DFT results

Q: What does CCSD(T)//ωB97X-D3(BJ) give for the gas-phase DEA reaction SiFCl2I + e⁻ → SiFClI⁻ + Cl (remark: not checked against measurements)?
A: The thermochemical threshold energy at 0 K is 1.69 eV.

Q: What does ωB97M-V//ωB97X-D3(BJ) give for the gas-phase dissociative ionization e⁻ + SiF(NMe2)3 → SiF(NMe2)2⁺ + NMe2 + 2 e⁻ (remark: not checked against measurements)?
A: The thermochemical threshold energy at 0 K is 10.16 eV.

Task: estimate the B2GP-PLYP-D3(BJ)//ωB97X-D3(BJ) result for the gas-phase ion-pair formation e⁻ + AsO2(OH) → AsO2⁺ + OH⁻ + e⁻ (remark: not checked against measurements).
Answer: thermochemical threshold energy at 0 K 12.13 eV

Task: estimate the r²SCAN-D4//ωB97X-D3(BJ) result for the gas-phase dissociative electron attachment e⁻ + MoO2(NEt2) → MoO2 + NEt2⁻ (remark: not checked against measurements).
Answer: thermochemical threshold energy at 0 K 3.17 eV

Task: estimate the CCSD(T)//ωB97X-D3(BJ) result for the electron-induced loss of a singly charged chlorine cation from gas-phase ZrOCl leaving neutral ZrO and 2 free electrons (remark: not checked against measurements; some of this molecule's thresholds have a large triples correction; a ground state's spin is unsure).
Answer: thermochemical threshold energy at 0 K 17.63 eV

Task: estimate the r²SCAN-D4//ωB97X-D3(BJ) result for the gas-phase DEA reaction e⁻ + MgBr → Mg + Br⁻ (remark: not checked against measurements).
Answer: thermochemical threshold energy at 0 K -0.36 eV

Task: estimate the ωB97M-V//ωB97X-D3(BJ) result for the gas-phase ion-pair formation e⁻ + SiMe2(NC4H8) → SiMe(NC4H8)⁺ + CH3⁻ + e⁻ (ligand: pyrrolidino) (remark: not checked against measurements).
Answer: thermochemical threshold energy at 0 K 9.37 eV

Task: estimate the r²SCAN-D4//ωB97X-D3(BJ) result for the gas-phase dissociative electron attachment e⁻ + Ti(NMe2)(OH)2 → Ti(NMe2)(OH)⁻ + OH (remark: not checked against measurements).
Answer: thermochemical threshold energy at 0 K 5.03 eV

Task: estimate the r²SCAN-D4//ωB97X-D3(BJ) result for the gas-phase dissociative ionization e⁻ + As(NMe2)2 → As(NMe2) + NMe2⁺ + 2 e⁻ (remark: not checked against measurements; a ground state's spin is unsure; the ion is taken intact, though it has a lower isomer).
Answer: thermochemical threshold energy at 0 K 10.78 eV

Q: What does r²SCAN-D4//ωB97X-D3(BJ) give for the gas-phase ion-pair formation e⁻ + MoCpH(CO)2 → MoCpH(CO)⁻ + CO⁺ + e⁻ (remark: not checked against measurements; a ground state's spin is unsure)?
A: The thermochemical threshold energy at 0 K is 14.78 eV.

Task: estimate the PBE0-D3(BJ)//ωB97X-D3(BJ) result for the gas-phase dissociative electron attachment e⁻ + GaCl2(OMe) → GaCl2⁻ + OCH3 (remark: not checked against measurements).
Answer: thermochemical threshold energy at 0 K 0.43 eV

Q: What does PBE0-D3(BJ)//ωB97X-D3(BJ) give for the gas-phase DEA process e⁻ + Ga(NH2) → Ga + NH2⁻ (remark: not checked against measurements)?
A: The thermochemical threshold energy at 0 K is 3.04 eV.